Task: estimate the HSE06-D3(BJ) result for the band of the Si-O stretch of OH bonded to Si (2 modes per cell) at the reacting site after the step O-HfBr3* + NH3 → O-HfBr2(NH2)* + HBr (earlier: HfBr4 binds at O-H and loses Br as HBr) on α-cristobalite SiO2(101) with 4.9 single silanols per nm² (1.6 nm² cell) (remark: the product may have lower forms).
Answer: bond length averaged over the stretching bonds 1.609 Å